GGA-PBEsol gives UPSe [P4/nmm] a near-Fermi-level density of states (DOS, window half-width ≈ 0.2 eV) of 1.942 states/eV per atom, a spin polarization P close to the Fermi level of 79.17 % and a maximum local spin moment of 1.915 Bohr magnetons. When it is measured, the ordered moment is 1.4 μB (ZrSiS type, for U).